First-principles data

Task: estimate the LAK on r2SCAN geometries result for an O atom (neighbours Ga at 1.85 Å (which has 4 O), Zn at 1.91 Å (3 O), Ga at 1.92 Å (3 O); 3.11 Å from the defect) at an O vacancy with two H 3.0 Å away (charge +1; as H2; the missing O was bonded to 1 Ga and 2 Zn; the metals nearest to the vacant site are Ga at 1.8 Å, Zn at 2.6 Å, Zn at 2.8 Å, In at 3.1 Å and Ga at 3.7 Å) in low-density non-crystalline InGaZnO4 (mass density 4.75 g/cm³) (remark: a learned potential made the glass; the structure isn't a minimum in HSE06; this form is never the stable one in HSE06).
Answer: net s spin on the atom (in its PAW sphere) 0.011 electrons and net p spin on the atom (in its PAW sphere) 0.070 electrons